Computed values

[DFT-r2SCAN] SiGe:In (F-43m, N_In = 8.7×10²⁰ cm⁻³, 3.7% of Ge sites), ordered alloy, periodic array of neutral dopants, at the undoped r2SCAN lattice, no spin-orbit coupling (remark: not checked against measurements; the Fermi level is uncertain): Fermi level below the valence band edge = 0.327 eV, Fermi level below the conduction band edge = 0.939 eV
[TASK on r2SCAN geometries] 4H-SiC:B (P63mc, [B] = 3.0×10²¹ cm⁻³, 6.25% of Si sites), periodic array of neutral dopants, site beside 4 C (hexagonal), at the undoped r2SCAN lattice, site symmetry 3m, no spin-orbit coupling (remark: not checked against measurements; another form is close in energy, and other methods may prefer it): Fermi level below the valence band edge (undoped host with as many holes in rigid bands) = 0.347 eV, density of states at the Fermi level (undoped host with as many holes in rigid bands) = 1.4e+22 per eV per cm³
[LAK on r2SCAN geometries] bulk SiGe (F-43m) in which Al substitutes for 6.25% of the Ge (N_Al = 1.5×10²¹ cm⁻³), ordered alloy, periodic array of neutral dopants, at the undoped r2SCAN lattice, no spin-orbit coupling (remark: not checked against measurements): Fermi level below the valence band edge = 0.405 eV, Fermi level below the conduction band edge = 1.441 eV
[LAK on r2SCAN geometries] Si3Ge (P-4m2) with Al on 12.5% of the Ge sites (1.5×10²¹ cm⁻³), ordered alloy, periodic array of neutral dopants, at the undoped r2SCAN lattice, no spin-orbit coupling (remark: not checked against measurements): Fermi level below the valence band edge (undoped host with as many holes in rigid bands) = 0.422 eV, density of states at the Fermi level (undoped host with as many holes in rigid bands) = 6e+21 per eV per cm³
[TASK on r2SCAN geometries] Al-doped 3C-SiC (F-43m) with 6.25% of the Si sites substituted (3.0×10²¹ cm⁻³), periodic array of neutral dopants, at the undoped r2SCAN lattice, no spin-orbit coupling (remark: not checked against measurements): Fermi level below the valence band edge = 0.224 eV, Fermi level below the conduction band edge = 2.220 eV
[TASK on r2SCAN geometries] SiGe:Ga (F-43m, N_Ga = 3.7×10²⁰ cm⁻³, 1.56% of Si sites), ordered alloy, periodic array of neutral dopants, at the undoped r2SCAN lattice, no spin-orbit coupling (remark: not checked against measurements): Fermi level below the valence band edge = 0.209 eV, Fermi level below the conduction band edge = 1.271 eV
[DFT-r2SCAN] InP:Cd (F-43m, N_Cd = 3.1×10²⁰ cm⁻³, 1.56% of In sites), periodic array of neutral dopants, at the undoped r2SCAN+rVV10 lattice, no spin-orbit coupling (remark: not checked against measurements): Fermi level below the valence band edge (undoped host with as many holes in jellium) = 0.112 eV
[LAK on r2SCAN geometries] F-43m phase of SiGe with Tl-for-Si substitution at 6.25% of the Si positions (doping level 1.5×10²¹ cm⁻³), atomically ordered alloy, neutral dopants on a regular lattice, r2SCAN cell of the dopant-free crystal, SOC off (remark: not checked against measurements): Fermi level below the valence band edge (undoped host with as many holes in jellium) = 0.440 eV
[TASK on r2SCAN geometries] GaAs:Be (F-43m, N_Be = 8.1×10²⁰ cm⁻³, 3.7% of Ga sites), periodic array of neutral dopants, at the undoped r2SCAN lattice, no spin-orbit coupling (remark: not checked against measurements): Fermi level below the valence band edge = 0.257 eV, Fermi level below the conduction band edge = 1.823 eV
[DFT-r2SCAN] InAs (F-43m) with Si on 6.25% of the As sites (1.1×10²¹ cm⁻³), periodic array of neutral dopants, at the undoped r2SCAN+rVV10 lattice, no spin-orbit coupling (remark: not checked against measurements): Fermi level below the valence band edge (undoped host with as many holes in jellium) = 0.280 eV
[HSE06 on r2SCAN geometries] InAs:Ge (F-43m, N_Ge = 5.6×10²⁰ cm⁻³, 3.12% of As sites), periodic array of neutral dopants, at the undoped r2SCAN+rVV10 lattice, no spin-orbit coupling (remark: not checked against measurements): Fermi level below the valence band edge (undoped host with as many holes in rigid bands) = 0.190 eV, density of states at the Fermi level (undoped host with as many holes in rigid bands) = 4.5e+21 per eV per cm³
[DFT-r2SCAN] Si₃Ge:B (P-4m2, [B] = 1.9×10²⁰ cm⁻³, 1.56% of Ge sites), ordered alloy, periodic array of neutral dopants, at the undoped r2SCAN lattice, no spin-orbit coupling (remark: not checked against measurements): Fermi level below the valence band edge (undoped host with as many holes in rigid bands) = 0.124 eV, density of states at the Fermi level (undoped host with as many holes in rigid bands) = 2.6e+21 per eV per cm³
[LAK on r2SCAN geometries] aluminum-doped Si₃Ge (P-4m2) with [Al_Si] = 1.5×10²¹ cm⁻³ (4.17% of that sublattice), ordered alloy, periodic array of neutral dopants, site beside 2 Si and 2 Ge, at the undoped r2SCAN lattice, site symmetry mm2, no spin-orbit coupling (remark: not checked against measurements; another form is close in energy, and other methods may prefer it): Fermi level below the valence band edge = 0.379 eV, Fermi level below the conduction band edge = 1.208 eV
[HSE06 on r2SCAN geometries] Fd-3m Ge with [B_Ge] = 1.4×10²¹ cm⁻³ (3.12% of lattice sites), periodic array of neutral dopants, at the undoped r2SCAN lattice, no spin-orbit coupling, conduction band edge taken at L (remark: not checked against measurements): Fermi level below the valence band edge = 0.482 eV, Fermi level below the conduction band edge = 1.126 eV
[TASK on r2SCAN geometries] 4H-SiC (P63mc) at a substitutional B doping level of 7.6×10²⁰/cm³ (1.56% of Si lattice sites), periodic array of neutral dopants, site beside 4 C (hexagonal), at the undoped r2SCAN lattice, site symmetry 3m, no spin-orbit coupling (remark: not checked against measurements; another form is close in energy, and other methods may prefer it): Fermi level below the valence band edge (undoped host with as many holes in rigid bands) = 0.138 eV, density of states at the Fermi level (undoped host with as many holes in rigid bands) = 8.1e+21 per eV per cm³
[HSE06 on r2SCAN geometries] crystalline germanium (Fd-3m) with 6.8×10²⁰ cm⁻³ of boron impurities occupying 1.56% of the lattice sites, periodic array of neutral dopants, at the undoped r2SCAN lattice, no spin-orbit coupling, conduction band edge taken at L (remark: not checked against measurements): Fermi level below the valence band edge (undoped host with as many holes in jellium) = 0.326 eV
[TASK on r2SCAN+rVV10 geometries] 2H-stacked WSe₂ (P63/mmc) in which tantalum substitutes for 4.17% of the tungsten atoms (impurity density 6.7×10²⁰ cm⁻³), bulk layered crystal, periodic array of neutral dopants, at the undoped r2SCAN+rVV10 lattice, no spin-orbit coupling (remark: not checked against measurements; the sampled k-points may miss some valleys): Fermi level below the valence band edge (undoped host with as many holes in jellium) = 0.300 eV
[DFT-r2SCAN] InAs:Zn (F-43m, N_Zn = 2.8×10²⁰ cm⁻³, 1.56% of In sites), periodic array of neutral dopants, at the undoped r2SCAN+rVV10 lattice, no spin-orbit coupling (remark: not checked against measurements): Fermi level below the valence band edge = 0.113 eV, Fermi level below the conduction band edge = 0.246 eV
[DFT-r2SCAN] crystalline silicon (Fd-3m) with 9.2×10²⁰ cm⁻³ of gallium impurities occupying 1.85% of the lattice sites, periodic array of neutral dopants, at the undoped r2SCAN lattice, no spin-orbit coupling (remark: not checked against measurements): Fermi level below the valence band edge (undoped host with as many holes in jellium) = 0.286 eV
[TASK on r2SCAN geometries] InAs:C (F-43m, N_C = 5.6×10²⁰ cm⁻³, 3.12% of As sites), periodic array of neutral dopants, at the undoped r2SCAN+rVV10 lattice, no spin-orbit coupling (remark: not checked against measurements): Fermi level below the valence band edge = 0.178 eV, Fermi level below the conduction band edge = 0.741 eV
[TASK on r2SCAN+rVV10 geometries] 2H-MoSe2 (P63/mmc) with V on 3.12% of the Mo sites (5.0×10²⁰ cm⁻³), bulk layered crystal, periodic array of neutral dopants, at the undoped r2SCAN+rVV10 lattice, no spin-orbit coupling (remark: not checked against measurements; the sampled k-points may miss some valleys): Fermi level below the valence band edge (undoped host with as many holes in jellium) = 0.253 eV
[r2SCAN on r2SCAN+rVV10 geometries] 2H-stacked MoSe₂ (P63/mmc) in which niobium substitutes for 4.17% of the molybdenum atoms (impurity density 6.7×10²⁰ cm⁻³), bulk layered crystal, periodic array of neutral dopants, at the undoped r2SCAN+rVV10 lattice, no spin-orbit coupling (remark: not checked against measurements; the sampled k-points may miss some valleys): Fermi level below the valence band edge (undoped host with as many holes in jellium) = 0.285 eV
[TASK on r2SCAN+rVV10 geometries] 2H-stacked WS₂ (P63/mmc) in which niobium substitutes for 2% of the tungsten atoms (impurity density 3.7×10²⁰ cm⁻³), bulk layered crystal, periodic array of neutral dopants, at the undoped r2SCAN+rVV10 lattice, no spin-orbit coupling (remark: not checked against measurements): Fermi level below the valence band edge = 0.258 eV, Fermi level below the conduction band edge = 1.599 eV
[LAK on r2SCAN+rVV10 geometries] 2H-WSe2 (P63/mmc) with Nb on 12.5% of the W sites (2.0×10²¹ cm⁻³), bulk layered crystal, periodic array of neutral dopants, at the undoped r2SCAN+rVV10 lattice, no spin-orbit coupling (remark: not checked against measurements; the sampled k-points may miss some valleys): Fermi level below the valence band edge (undoped host with as many holes in jellium) = 0.478 eV
[HSE06 on r2SCAN+rVV10 geometries] 2H-stacked MoSe₂ (P63/mmc) in which arsenic substitutes for 2.08% of the selenium atoms (impurity density 6.7×10²⁰ cm⁻³), bulk layered crystal, periodic array of neutral dopants, at the undoped r2SCAN+rVV10 lattice, no spin-orbit coupling (remark: not checked against measurements; the sampled k-points may miss some valleys): Fermi level below the valence band edge (undoped host with as many holes in jellium) = 0.320 eV
[HSE06 on r2SCAN geometries] boron-doped Si₃Ge (P-4m2) with [B_Si] = 1.5×10²¹ cm⁻³ (4.17% of that sublattice), ordered alloy, periodic array of neutral dopants, site beside 4 Si, at the undoped r2SCAN lattice, site symmetry -42m, no spin-orbit coupling (remark: not checked against measurements; another form is close in energy, and other methods may prefer it): Fermi level below the valence band edge = 0.438 eV, Fermi level below the conduction band edge = 1.200 eV
[LAK on r2SCAN geometries] SiGe:Al (F-43m, N_Al = 7.3×10²⁰ cm⁻³, 3.12% of Si sites), ordered alloy, periodic array of neutral dopants, at the undoped r2SCAN lattice, no spin-orbit coupling (remark: not checked against measurements): Fermi level below the valence band edge = 0.274 eV, Fermi level below the conduction band edge = 1.331 eV
[LAK on r2SCAN geometries] bulk GaAs (F-43m) in which Zn substitutes for 6.25% of the Ga (N_Zn = 1.4×10²¹ cm⁻³), periodic array of neutral dopants, at the undoped r2SCAN lattice, no spin-orbit coupling (remark: not checked against measurements): Fermi level below the valence band edge = 0.320 eV, Fermi level below the conduction band edge = 1.705 eV
[TASK on r2SCAN geometries] Si₃Ge:In (P-4m2, [In] = 7.5×10²⁰ cm⁻³, 2.08% of Si sites), ordered alloy, periodic array of neutral dopants, site beside 2 Si and 2 Ge, at the undoped r2SCAN lattice, site symmetry mm2, no spin-orbit coupling (remark: not checked against measurements; another form is close in energy, and other methods may prefer it): Fermi level below the valence band edge (undoped host with as many holes in rigid bands) = 0.318 eV, density of states at the Fermi level (undoped host with as many holes in rigid bands) = 4e+21 per eV per cm³
[LAK on r2SCAN+rVV10 geometries] 2H-stacked WS₂ (P63/mmc) in which nitrogen substitutes for 2.08% of the sulfur atoms (impurity density 7.7×10²⁰ cm⁻³), bulk layered crystal, periodic array of neutral dopants, at the undoped r2SCAN+rVV10 lattice, no spin-orbit coupling (remark: not checked against measurements): Fermi level below the valence band edge (undoped host with as many holes in rigid bands) = 0.437 eV, density of states at the Fermi level (undoped host with as many holes in rigid bands) = 3e+21 per eV per cm³
[r2SCAN on r2SCAN+rVV10 geometries] 2H-stacked MoSe₂ (P63/mmc) in which vanadium substitutes for 2% of the molybdenum atoms (impurity density 3.2×10²⁰ cm⁻³), bulk layered crystal, periodic array of neutral dopants, at the undoped r2SCAN+rVV10 lattice, no spin-orbit coupling (remark: not checked against measurements): Fermi level below the valence band edge (undoped host with as many holes in rigid bands) = 0.180 eV, density of states at the Fermi level (undoped host with as many holes in rigid bands) = 2.7e+21 per eV per cm³
[LAK on r2SCAN geometries] 4H-SiC:In (P63mc, [In] = 1.0×10²¹ cm⁻³, 2.08% of Si sites), periodic array of neutral dopants, site beside 4 C (hexagonal), at the undoped r2SCAN lattice, site symmetry 3m, no spin-orbit coupling (remark: not checked against measurements; another form is close in energy, and other methods may prefer it): Fermi level below the valence band edge = 0.111 eV, Fermi level below the conduction band edge = 3.053 eV